Simulation summary

Compound & System & Theory & Remark & Result \\
\hline
amorphous GaZnO_x (Ga/Zn = 1/1) & Zn atom (bonded to 4 O at 1.89 to 2.00 Å), defect-free, quenched sample 8 & r2SCAN with semicore states & such values missed their lab check; a learned potential made the glass & ⁶⁷Zn quadrupolar coupling constant C_Q -17.4 MHz \\
amorphous InZnO_x (In/Zn = 1/5) & Zn atom (bonded to 3 O at 1.86 to 1.94 Å), defect-free, quenched sample 4 & LAK on r2SCAN geometries & such values missed their lab check; a learned potential made the glass & ⁶⁷Zn quadrupolar coupling constant C_Q 53.2 MHz \\
amorphous GaZnO_x (Ga/Zn = 1/2) & Zn atom (bonded to 4 O; 3.73 Å from the defect) at an O vacancy with one H 3.9 Å away (charge -1; as H on metal; the missing O was bonded to 1 Ga and 3 Zn; the metals nearest to the vacant site are Zn at 1.5 Å, Zn at 1.6 Å, Zn at 1.8 Å, Zn at 2.0 Å and Zn at 3.3 Å) & DFT-r2SCAN & such values missed their lab check; a learned potential made the glass; metals trap two of the electrons, and in HSE06 such forms are almost never as stable as charge +1 & ⁶⁷Zn quadrupolar coupling constant C_Q 12.0 MHz; EFG asymmetry parameter η 0.80 \\